DFT results

MS2 gives CdBeSSe (R3m) an average electron effective mass of 0.21 m₀.
As measured, unstrained CaO (phase not stated) has an electron mass of 0.5 m_e (700 K, Hall mobility). DFT-r2SCAN gives calcia (CaO) (+3.6% biaxial strain in the (001) plane) an average electron effective mass of 0.59 m₀.
DFT-PBE predicts that AlB$_{2}$N$_{2}$P (I$\bar{4}$m2) (-2.4% biaxial strain in the (001) plane) has an average electron effective mass of 0.34 m₀.
When SiC (F-43m) is measured, the electron mass is 0.31 m_e (zincblende). DFT (LDA) gives 3C-carborundum an average electron effective mass of 0.29 m₀.
As measured, unstrained GaP (F-43m) has an electron mass of 0.35 m_e (298 K). DFT-PBE gives gallium monophosphide (GaP) (+1% biaxial strain in the (001) plane) an average electron effective mass of 0.32 m₀.
DFT-PBE predicts that rock-salt barium monosulfide (Fm$\bar{3}$m) has an average electron effective mass of 0.44 m₀.
mBJ gives disodium selenide (Na$_{2}$Se) (Fm$\bar{3}$m) (on the lattice of Na2S) an average electron effective mass of 0.36 m₀.
DFT-PBE predicts that T2-MgAl$_{2}$C$_{2}$ (at 8 GPa) has an average electron effective mass of 0.35 m₀.
r2SCAN+D4 gives antifluorite dilithium selenide an average electron effective mass of 0.37 m₀.
DFT-PBEsol predicts that Cd$_{2}$ZnSe$_{3}$ (I$\bar{4}$m2) has an average electron effective mass of 0.06 m₀.
TPSS gives delafossite copper indium oxide an average electron effective mass of 0.49 m₀.
BLYP predicts that TiSiC$_{2}$ (P$\bar{4}$m2) (+1% biaxial strain in the (110) plane) has an average electron effective mass of 0.53 m₀.